Calculated properties

When ordered Sr₀.₂₅Ca₀.₇₅RuP (I4mm) is calculated with optB88-vdW (remark: doubtful: the cell and its end members may not have kept one structure), the ΔH_mix relative to SrRuP (P4/nmm) and CaRuP (P4/nmm) is 16.25 meV atom⁻¹.

We ran DFT (PBEsol) on ordered Sr₀.₇₅Ca₀.₂₅RuP (I4mm) (remark: doubtful: the cell and its end members may not have kept one structure) and found that its ΔH_mix relative to SrRuP (P4/nmm) and CaRuP (P4/nmm) is 3.139 meV atom⁻¹.